Simulation summary

monoclinic HfO2, substitutional lanthanum impurity at the hafnium site paired with an interstitial lithium atom, charge +1, spin 1/2, about C1 symmetry, nucleus: La with 7 O at 2.23 to 2.47 Å, part of the defect, 4.44 Å from the atom with the most spin / DD-PBE0 on HSE06 geometries / ∫(ρ↑ − ρ↓) dV over the atom's Voronoi cell: 0.012 electrons